Computed values

[r²SCAN] MgZnSn intermetallic (P6_3mc): L* = 87, CIE 1976 a* coordinate = -1, b* = 0.00, C*_ab = 1